First-principles data

Task: estimate the PBE0-D3(BJ) on r²SCAN+rVV10 geometries result for one Kr atom in non-crystalline sp² BN (remark: not checked against measurements; the glass is a bond-switching model).
Answer: median over 5 cells of the minimum solution energy (relative to the free gas, negative if bound) -0.20 eV

Task: estimate the r²SCAN+rVV10//rev-vdW-DF2 result for the reaction Ru(CH2CHCH2)2(cod)(g) + 14 O2(g) → Ru(s) + 14 CO2(g) + 11 H2(g) (cod: 1,5-cyclooctadiene) (remark: this method missed its lab check, putting depositions too far uphill).
Answer: electronic energy change of the reaction, ΔE -53.25 eV, free energy change of the reaction at 200 °C, 1 bar of each gas -60.71 eV, free energy change of the reaction at 300 °C, 1 bar of each gas -61.92 eV and free energy change of the reaction at 400 °C, 1 bar of each gas -63.17 eV

Q: What does r²SCAN+rVV10//rev-vdW-DF2 give for the reaction Ni(EtCp)* → Ni* + (EtCp)* on Al/Ni-terminated NiAl(110) (remark: this method puts whole depositions too far uphill)?
A: The ΔE_r (each adsorbed species calculated separately) is 1.56 eV.

Q: What does r²SCAN with spin–orbit coupling give for LaPd2Si2 [I4/mmm, tetragonal] (remark: not checked against measurements)?
A: The ballistic-limit conductance per cross-sectional area, current crossing the (001) plane is 0.726 ×10¹⁵ S/m², the ballistic-limit conductance per cross-sectional area, current crossing the (100) plane is 0.519 ×10¹⁵ S/m², the ballistic-limit conductance per cross-sectional area, current crossing the (110) plane is 0.511 ×10¹⁵ S/m², the ballistic-limit conductance per cross-sectional area, current crossing the (101) plane is 0.579 ×10¹⁵ S/m², the ballistic-limit conductance per cross-sectional area, current crossing the (111) plane is 0.542 ×10¹⁵ S/m² and the average Sharvin conductance per unit area over all plane orientations is 0.609 ×10¹⁵ S/m².